At the TASK on r²SCAN+rVV10 geometries level, a shorted SrRuO3(001)/PbTiO3(001)/SrRuO3(001) MFM stack (tetragonal P4mm ferroelectric, SrO electrode termination) (17 cation monolayers, TiO2 terminal planes, cubic perovskite SrRuO3 electrodes strained in-plane to the film, atomically sharp single-domain model, top-interface terminal cations all replaced by Nb, polarization directed away from the top interface) (remark: the same calculation in HSE06 missed its lab check; sensitive to the k-mesh; carriers spilled into the film in r2SCAN+rVV10, so barriers and fields reflect a pinned band edge, not the interface; electrons in the film probably pin an interface's barrier) shows an electron SBH at the interface on the tail side of the polarization vector of 0.28 eV, an electron barrier height for polarization directed toward the interface of -0.28 eV, an EF − EV at the interface that the polarisation points away from of 2.23 eV and a hole barrier height for polarization directed toward the interface of 2.79 eV.
At the HSE06 on r²SCAN+rVV10 geometries level, single-layer Ga2Te3 with an α-In2Se3-type structure (form with metal octahedra and the middle anion centred, AbCaB, on the FE cell) (remark: not checked against measurements; the polar form is unstable) shows a total-energy difference E − E(polar) of 516.11 meV per 5-atom cell.
At the PBEsol on HSE06 geometries level, Si on C's site next to vanadium (V, which isn't a vacancy) on Si's site in 4H-SiC [P63mc] (4H polytype, charge +2, spin 1/2, on the hexagonal site of C and the hexagonal site of Si, about Cs symmetry, nucleus: Si with 4 C at 1.82 to 1.95 Å and 1 V at 2.42 Å, 2.42 Å from the atom with the most spin, mean of 2 alike) (remark: the isotropic part lacks core polarization) shows a ²⁹Si isotropic hyperfine coupling constant of 2.35 MHz and an anisotropic HF interaction constant b for ²⁹Si (defined by A∥ = a + 2b) of -1.48 MHz.
According to PBEsol on rescaled r²SCAN geometries, a free-standing 0.63 nm diameter [0001] nanowire of Pd2Al3 [P-3m1] (10 atoms per repeat, as Al6Pd4) (remark: this method missed its lab check on elements' work functions; counted from a Fermi level inside its gap) has a workfunction ϕ of 4.40 eV.
According to rev-vdW-DF2, the reaction Ru(EtCp)(dmpd)* → Ru(CH3C(CH)CHC(CH2)CH3)(EtCp)* + H* on Ru(10-15) precovered with 5.9 NH per nm² (1.69 nm² cell, dmpd: 2,4-dimethylpentadienyl) (remark: this method missed its lab check on clean surfaces' barriers; the layer rearranges into a higher form than its reference, and a lower one may exist; the search may have missed a lower arrangement of the layer) has an activation energy from the adsorbed reactant of 0.18 eV, an ETS − E(gas-phase reactant) of -1.86 eV and a transition-state energy relative to that on the clean surface, both referenced to the gas phase of 1.94 eV.
At the PBE0-D3(BJ) on r²SCAN+rVV10 geometries level, the reaction Ta-N + H2 → Ta-H + H-N of one molecule with one Ta-N bond in amorphous Ta3N5 (at one 2.15 Å bond picked as typical, with the attacked Ta bonded to 6 N, and the leaving N to 4 Ta at angles of 77°, 103° and 163° to the bond) (remark: a learned potential made the glass) shows a theoretical band gap Eg at Γ of the pristine host (no molecule present) of 3.08 eV and a theoretical HOMO–LUMO gap of the reactant-complex cell at Γ of 3.04 eV.
According to G0W0@r²SCAN + r²SCAN relaxation energies, interstitial Mo in rhombohedral LaAlO3 [R-3c] (remark: a lower state may be missing; the guest may have taken a host atom's site; less sure for a partly filled d or f shell; r2SCAN misplaces the host's 4f levels; an unsure finite-size correction; the host's gap may be too narrow; not converged with the cell's size; not checked against measurements) has a transition level (6+/5+) above Ev of 1.57 eV.
At the optB86b-vdW level, HfSSe (Se/Hf/S, bottom to top) atop monolayer HfS2, AbC CaB stacking (atomic planes listed from the bottom, A/B/C for anions, layers strained to share one in-plane unit cell) (remark: not checked against measurements; sensitive to the choice of valence shells) shows a relative energy with respect to AbC AbC stacking of 78.33 meV per unit cell and a d_int (distance between the layers' facing atomic planes) of 3.568 angstrom.
At the optB88-vdW//rev-vdW-DF2 level, the reaction Si3H8* → SiH3SiH2* + SiH3* on Si-terminated Mo3Si(110) precovered with 5.9 I per nm² (1.35 nm² cell) (remark: not checked against measurements; it may split as it lands; an adsorbed state may be short-lived) shows a reaction energy with each species adsorbed separately of 0.88 eV.
At the rev-vdW-DF2 level, CH adlayer on the Al-terminated NiAl (100) facet (simulation cell of 1.0 nm² in the surface plane) shows a work function at a coverage of 9.0 per nm² of 3.73 eV, an average Bader charge per adsorbate at a coverage of 9.0 nm⁻² of -2.07 e, a work function at a coverage of 10.0 per nm² of 3.57 eV, an average Bader charge per adsorbate at a coverage of 10.0 nm⁻² of -2.03 e, a work function at a coverage of 12.1 per nm² of 3.42 eV and an average Bader charge per adsorbate at a coverage of 12.1 nm⁻² of -1.97 e.
According to r2SCAN meta-GGA, an extra Ga atom in amorphous Y2O3 (charge 0, mean over cells' lowest sites) (remark: this method missed its lab check; a learned potential made the glass) has a nearest-neighbour distance from Ga of 1.96 angstrom.
According to GGA-PBEsol, the band of the bend of OH bonded to Si (the higher in wavenumber of 2 such; one mode per cell) at the reacting site before the step O-Ru(C5H5)* + HCOOH → O-Ru(O2CH)* + CpH (earlier: RuCp2 binds at O-H and loses Cp as CpH) on SiO2(101) (α-cristobalite, 4.9 single silanols/nm²) (lateral cell size 1.6 nm²) (remark: not checked against measurements; rough, from few k-points) has an in-plane infrared intensity Ix + Iy per cell of 19 km/mol.